First-principles data

r²SCAN gives Au8CuSn2 (C2/m) a formation energy of 0.0 eV/atom.